DFT results

| crystal | symmetry | system | functional | remark | result |
|---|---|---|---|---|---|
| Mg₃La₃Pt₂Pd | P6̄2m | under biaxial strain of +1% in the (0001) plane, other dimensions fixed | PET-OMat-S (machine-learned potential) | - | strain energy per atom 1.932 meV atom⁻¹; average in-plane normal stress (+ tensile, − compressive) 1.270 GPa |
| quaternary Heusler MnRhCoSn | - | - | DFT (LDA) | doubtful: it includes the strain energy of another functional's geometry | heat of formation -0.10 eV per atom |
| In₃ScO₆ | R3̄ | shear strain of +3.6% between the [112̄0] and [0001] directions | DFT-r2SCAN | - | strain energy per atom 3.592 meV atom⁻¹; τ_shear 2.437 GPa |
| BeCu₂GeTe₄ | I4̄ | - | DFT-r2SCAN | - | average volume per atom 25.6 Å³/atom |
| TiFeRhGe | F-43m | - | DFT-PBEsol | - | heat of formation -0.61 eV per atom |
| TaMo3Ru10Co2 | I4/mmm | at 2.5 GPa | DFT-PBEsol | - | average volume per atom 13.4 Å³/atom |
| C₄H₇I₂NTe₂ | Cc | uniaxial strain ∥ [001]: +3.6% | DFT-HSE06 | doubtful | CBM effective mass 1.81 m_0 |
| Ag₃AuSb₄Te₄ | P1̄ | P1̄ atomic arrangement with 50% mixed pairs | DFT-PBEsol | - | average volume per atom 26.5 Å³/atom |